crystal, case, functional, remark, quadrupole coupling C_Q of ¹⁷O [MHz], field-gradient asymmetry η
amorphous InGaZnO4 with a low mass density of 4.75 g cm⁻³, "O atom (bonded to 1 In, 1 Ga and 2 Zn; 3.89 Å from the defect) at interstitial H (charge -1; as H on metal; nearest metals Ga at 1.6 Å, Ga at 3.3 Å, Zn at 3.5 Å, Zn at 3.5 Å and Ga at 3.6 Å)", DFT-r2SCAN, such values missed their lab check; a learned potential made the glass; usually not the lowest form at this charge; includes a lasting rearrangement of the glass, -2.33, 0.87